Within r2SCAN, Ba2SrInO (P4/mmm) is found to have a lattice constant a of 5.568 Å, a lattice constant c of 5.111 Å, a density of 5.167 g/cm³ and a mean distance to the nearest neighbour of 2.892 Å.

Within r2SCAN, a 2D form of plumbous iodide (-1% biaxial strain in its plane) is found to have a calculated band gap of 2.98 eV.

Ba₂HfZrF₁₂ (C222) (+1.5% biaxial strain in the (100) plane, other dimensions held) was studied in PBEsol, where its calculated band gap equals 6.50 eV.

Within r2SCAN, ZrNbGa (I4/mmm) (+3% uniaxial strain along [110], other dimensions held) is found to have a density of states within about 0.2 eV of the Fermi level of 0.849 states/eV per atom, an energy relative to the unstrained cell of 13.22 meV/atom and a uniaxial stress, positive in tension of 7.591 GPa.

Within PBEsol, Hf2MnCo3 (R-3m) is found to have a volume of 13.2 Å³ per atom.

Within MS1, Ta2V3W (R-3m) (remark: doubtful: it includes the strain energy of another functional's geometry) is found to have a formation energy of -0.14 eV per atom.

Within MACE-MPA-0 (machine-learned potential), LaZr₂Sn (Cmcm) is found to have a bulk modulus of 63 GPa.

MgCdZn₂O₄ (R3m) was studied in PBEsol, where its elastic constant C13 equals 89.24 GPa, its elastic constant C33 equals 225.0 GPa, its elastic constant C44 equals 24.77 GPa, its Poisson's ratio (Hill average) equals 0.381, its longitudinal speed of sound in a polycrystal equals 5.581 km/s and its transverse speed of sound in a polycrystal equals 2.444 km/s.